Calculated properties

1. wurtzite ZnO (P63mc), Na on Zn's site next to Na on Zn's site, charge -1, spin 1/2, about Cs symmetry, nucleus: Na with 4 O at 2.15 to 2.25 Å, part of the defect, 2.25 Å from the atom with the most spin: r2SCAN on HSE06 geometries ²³Na quadrupolar coupling constant C_Q 3.30 MHz, spin-up minus spin-down electron count in the atom's Voronoi cell 0.003 electrons
2. InP, Na(In), charge -1, spin 1/2, about C3v symmetry, nucleus: Na with 4 P at 2.66 to 2.79 Å, part of the defect, 2.79 Å from the atom with the most spin: r2SCAN on HSE06 geometries ²³Na quadrupolar coupling constant C_Q 2.36 MHz, spin-up minus spin-down electron count in the atom's Voronoi cell 0.050 electrons